Calculated properties

## reaction of adsorbed cyclo[C(CH2)CHCHCHCH] with adsorbed O to adsorbed cyclo[C(CH)CHCHCHCH] and OH on Rh(100)
rev-vdW-DF2 results
breaking C-H bond distance at the TS: 1.59 Å
H-O bond length in the transition state (forming bond): 1.10 Å
modulus of the imaginary harmonic frequency of the transition structure on a rigid slab: 458 cm-1
net charge on the adsorbate at the saddle point (Bader partitioning): -0.93 e
ΔE_ZPE‡ for the forward reaction: -0.17 eV